Computed values

Within r2SCAN meta-GGA, hexagonal PdCu6Ga in P-6m2, No. 187 is found to have an unscreened intraband plasma energy of 6.13 eV, a minimum unscreened ħω_p over polarizations of 5.83 eV, an energy of the lowest-lying plasmon of 11.21 eV, a plasmonic quality factor −ε1/ε2 at 633 nm of 0.89, a solar absorptivity of the opaque material of 27 % and a T_vis of a 10 nm film of 25 %.

orthorhombic Zr11Co4Ga9 in Cmmm, No. 65 was studied in r2SCAN meta-GGA, where its 4p-projected electron count per Ga site in the occupied bands equals 2.3 and its occupied Ga 4p band center relative to the Fermi level equals -2.88 eV.

CaFeRuGe2 in I-4m2 was studied in r2SCAN meta-GGA, where its unscreened intraband plasma energy equals 3.51 eV, its minimum unscreened ħω_p over polarizations equals 3.41 eV, its energy of the lowest-lying plasmon equals 16.34 eV, its solar absorptivity of the opaque material equals 50 %, its T_vis of a 10 nm film equals 27 % and its width of the energy range where the principal components of Re ε differ in sign equals 0.00 eV.

Within r2SCAN meta-GGA, orthorhombic Pd8SnGe2 in Immm, No. 71 is found to have an unscreened intraband plasma energy of 4.75 eV, a minimum unscreened ħω_p over polarizations of 4.06 eV, a plasmonic quality factor −ε1/ε2 at 633 nm of 0.37, a solar absorptivity of the opaque material of 36 %, a T_vis of a 10 nm film of 25 % and a width of the energy range where the principal components of Re ε differ in sign of 0.00 eV.